We ran DFT (LDA) on TaCo3Al2 (P4/mmm) and found that its reflectance at 589 nm is 54.51 %, its refractive index at 589 nm is 3.147, its extinction coefficient at 589 nm is 3.237, its refractive index at 193 nm is 1.749 and its extinction coefficient at 193 nm is 2.387.

When Y2ScNi9 (R-3m) (at 6 GPa) is calculated with DFT-PBEsol, the change in volume is -3.554 %.

We ran DFT-HSE06 on Pt3Cu4 (R3m) (-2% biaxial strain in the (0001) plane) and found that its density of states within about 0.2 eV of the Fermi level is 0.299 states/eV per atom.

When ordered In0.3Ga0.1Al0.6As0.6Sb0.4 (C2) is calculated with DFT-HSE06, the volume is 27.0 Å³ per atom.

When Nb2Te9 (C2/c) is calculated with rev-vdW-DF2, the formation energy is -0.26 eV per atom.

When TiMo (C2/m) is calculated with vdW-DF, the volume is 16.6 Å³ per atom.

When Cs2HfClBr5 (I4mm) is calculated with vdW-DF3-opt1 (remark: doubtful), the hole mass (harmonic mean over directions) is 1.324 m_e.

When Cd3P2O8 (P-1) is calculated with DFT-r2SCAN, the transverse speed of sound in a polycrystal is 2.118 km/s and the elastic Debye temperature is 299.9 K.